DFT results

Compound & Space group & Case & Method & Remark & ¹⁷O nuclear quadrupole coupling e²Qq/h [MHz] & Spin-up minus spin-down electron count in the atom's Voronoi cell [electrons] \\
\hline
Hf1 O2 & Pca2$_1$ & magnesium substitutional on hafnium paired with a nitrogen substitutional on oxygen ($\mathrm{Mg_{Hf}}$–$\mathrm{N_{O}}$), charge +2, spin 1/2, on the O site with 3 Hf at a mean 2.10 Å, about C1 symmetry, nucleus: O with 4 Hf at 2.12 to 2.28 Å, 2.55 Å from the atom with the most spin & r2SCAN on HSE06 geometries & the electron may be partly the host's own & -1.44 & 0.017 \\